According to r²SCAN, tetragonal CaZn6Ge2 (space group No. 123) has a Bader volume averaged over Ca sites of 14.1 Å3, a Bader volume averaged over Zn sites of 15.1 Å3 and a Bader volume averaged over Ge sites of 24.0 Å3.

According to HSE, triclinic C2H14CuF8N2O4V2 (space group No. 2) has a computed direct gap Eg^dir of 3.45 eV.

At the r²SCAN level, rhombohedral Zr2CBi (space group No. 166) shows a CIELAB lightness L* of 79, a CIE a* of -8, a b* (CIELAB color) of 10 and a C* (CIELAB color) of 12.

At the r²SCAN level, La3Co2In3 (space group P-62m) shows a Fermi-level density of states of 0.49 per eV per atom.

According to r2SCAN+rVV10, rhombohedral Cs3RbK4Br8 (space group No. 166) has an energy separation ΔE to the next valence band of 0.00 eV.

According to r2SCAN+rVV10, tetragonal Tl2NbBr4F2 (space group No. 139) has an electron effective mass in the ab plane of 9.7 m_e and an electron m* (∥ c) of 9.8 m_e.

According to r2SCAN+rVV10, Ag2TeSe3 (space group Cc) has an Ag 4d orbital occupancy per atom of 9.8, an EF-referenced center of mass of the occupied Ag 4d partial DOS of -3.98 eV, a Te 5s orbital occupancy per atom of 1.9, an EF-referenced center of mass of the occupied Te 5s partial DOS of -12.20 eV, a Te 5p orbital occupancy per atom of 3.4 and a Se 4p orbital occupancy per atom of 4.6.

According to r²SCAN, monoclinic BaSn2O3 (space group No. 15) has a Vzz(Ba) of -14.7 ×10²¹ V/m², a barium electric field gradient (EFG) asymmetry parameter of 0.72, a size of the Ba NMR quadrupolar coupling CQ of 84.1 MHz, a highest pure quadrupole resonance frequency of barium of 45.6 MHz, a Vzz(Sn) of -25.5 ×10²¹ V/m² and a tin electric field gradient (EFG) asymmetry parameter of 0.43.

At the r²SCAN level, monoclinic Na2PaNpO6 (space group No. 14) shows a volume magnetization μ0M of 0.16 T.

At the r²SCAN level, cubic ScTaRu2 (space group No. 225) shows a plasma energy ħω_p of 2.63 eV, a vF,rms of 6.60 ×10⁵ m/s and a ρ0 × λ of 48.8 ×10⁻¹⁶ Ω m².

According to r2SCAN+rVV10, monoclinic Cs3ScU2Se6 (space group No. 12) has a computed band gap with SOC of 0.00 eV.

According to r2SCAN+rVV10, trigonal KLaCdBr6 (space group No. 163) has an occupied Cd 4d band centre relative to the VBM of -6.71 eV, a Br 4p orbital occupancy per atom of 5.5 and an occupied Br 4p band centre relative to the VBM of -0.91 eV.